Simulation summary

bilayer of GaSe-type GaInSe2 (Se-In-Ga-Se from the bottom) on GaSe-type GaInSe2 (Se-Ga-In-Se from the bottom) sliding from AbbA BccB to AbbA CaaC stacking, registry given bottom first, anions in caps | rev-vdW-DF2 (remark: not checked against measurements; sensitive to the choice of valence shells) | interlayer BE: 16.00 meV Å⁻² | activation energy for interlayer sliding: 15.86 meV per unit cell | area-normalized sliding barrier: 1.201 meV Å⁻² | τ_max for interlayer sliding: 269 MPa
ALD surface step MoO2I2* + H* → MoO2I* + HI* on Mo(321) with 10.8 nm⁻² of preadsorbed H, in-plane cell area 1.11 nm² | harmonic transition-state theory on optB88-vdW//rev-vdW-DF2 (remark: the same calculation in rev-vdW-DF2 missed its lab check on clean surfaces' barriers; the layer rearranges into a higher form than its reference, and a lower one may exist; it may split as it lands; the path's real top is probably higher; only an estimate, as no saddle converged; may be too fast, as any rise to the separated fragments isn't counted) | log10 of the forward rate constant in s⁻¹ at 200 °C, per site at unit coverages: -9.6 | log10 of the forward rate constant in s⁻¹ at 300 °C, per site at unit coverages: -5.5 | log10 of the forward rate constant in s⁻¹ at 400 °C, per site at unit coverages: -2.6
amorphous indium-gallium oxide (1:1 In:Ga), Ga atom (with a share of the trapped electrons; neighbours O at 1.88, 1.88 and 1.94 Å; nearest metal In at 2.67 Å; 1.5 Å from the defect) at an O vacancy (charge 0; the missing O was bonded to 1 In and 2 Ga; nearest metals Ga at 1.5 Å, In at 1.6 Å, Ga at 2.6 Å, Ga at 3.3 Å and In at 3.4 Å) | r2SCAN (remark: a learned potential made the glass) | s-electron gain inside the atomic sphere vs. the same atom with no defect: 0.07
ruthenium at the coincidence-lattice interface between Mo(110) and the Si-terminated (111) face of cubic 3C-SiC, substitution at the most compressed Mo site, coverage one solute per 0.84 nm², 6 and 5 surface cells matched, relative rotation 19.5°, SiC strained 2.3% and 0.2% | r2SCAN (remark: not checked against measurements; an idealized interface, with no sites tried inside the SiC) | impurity segregation energy with respect to the substitutional position in bulk Mo (negative = attractive): -0.45 eV